{"compound": "InGa2Al4N7", "space_group": "R3m", "system": "neutral Al vacancy (site 3 of 4), 42-atom cell", "method": "PBEsol", "remark": "doubtful: the moment doesn't fit the electron count, so bands are partly filled on this k-mesh", "total magnetization of the cell [μ_B]": 2.75, "largest local spin magnetic moment μ_spin [μ_B]": 0.484}
{"compound": "Cl17 P1 W6", "space_group": "Imm2, orthorhombic", "system": "neutral chlorine vacancy defect (v(Cl)) (site 3 of 8), 24-atom cell", "method": "rVV10", "remark": "doubtful", "total magnetization of the cell [μ_B]": 0.500, "largest local spin magnetic moment μ_spin [μ_B]": 0.073}
{"compound": "ScAgH4Cr2O10", "space_group": "P-1", "system": "Nb substituting for Cr, 1 in 6", "method": "PBEsol", "total magnetization of the cell [μ_B]": 1, "largest local spin magnetic moment μ_spin [μ_B]": 0.400}
{"compound": "BeTe", "space_group": "F-43m", "system": "Pt substituting for Be, 1 in 16", "method": "EV93", "remark": "doubtful: the moment doesn't fit the electron count, so bands are partly filled on this k-mesh", "total magnetization of the cell [μ_B]": 1.873, "largest local spin magnetic moment μ_spin [μ_B]": 0.602}